{"compound": "MoSi7C8", "space_group": "I-4m2", "system": "neutral C antisite on the Si site (site 2 of 2), pure-element reservoirs, 32-atom supercell", "method": "PET-OMat-S (machine-learned potential)", "E_form [eV]": 3.96}
{"compound": "TiSrBaSe4", "space_group": "P21/m", "system": "neutral vacant Ti site, 28-atom supercell", "method": "r²SCAN", "computed maximum gap around the Fermi energy [eV]": 1.655, "computed highest occupied to lowest unoccupied eigenvalue gap [eV]": 1.655}